Calculated properties

Formula	Symmetry	Method	Remark	ΔE_mix vs. Cm Hg4SSe3 and Cm Hg4STe3 [meV/atom]
Hg4STeSe2	Cm	DFT-HSE06	doubtful: it includes the strain energy of another functional's geometry	8.128